Compound & Symmetry & System & Functional & Remark & Result \\
\hline
tetragonal CaPdBN & P4/nmm & Ca vacancy diffusion, path: the easiest & r2SCAN on a learned potential's paths & - & migration barrier 1.41 eV \\
AgCuHgSiSe4 & I-4 & Ag on Hg's site, in the growth that favours it most & r2SCAN with HSE06 band edges & - & formation energy with Fermi level at valence band top (charge 0) 0.71 eV; formation energy with Fermi level at valence band top (charge -1) 0.75 eV \\
L12 ZrAl3 & - & (110) surface plane, terminated by a half-occupied layer of Al, with ZrAl beneath & DFT-r2SCAN & - & tensile surface stress averaged over directions 1.2 N/m \\
columbite-type MgV2O6 & Pbcn & (110) surface plane, O-terminated, with O and V beneath & DFT-r2SCAN & - & outer atoms move out from slab middle (O) -0.52 Å \\
tetragonal Ca2TiO4 & I4/mmm & (103) surface plane, terminated by a half-occupied layer of O, with Ca beneath, from the bulk band edges & DFT-HSE06 & - & ionization potential 7.10 eV \\
monoclinic PdGeS3 & C2/m & substitutional F on the S site, most favourable growth environment for this defect, position 4i, (x, y, z) = (0.13, 0, 0.97) & r2SCAN+rVV10 with HSE06 band edges & - & formation energy with Fermi level in mid gap 1.28 eV \\
HfCoSi & Pnma & (001) surface, ending in Co over Si & DFT-r2SCAN & - & tensile surface stress averaged over directions 1.8 N/m \\
hexagonal BaIr2Al9 & P6/mmm & dilute solid solution of tin & DFT-r2SCAN & it replaces Al & heat of solution at saturation 0.50 eV; change of volume 4.5 Å³ per solute atom \\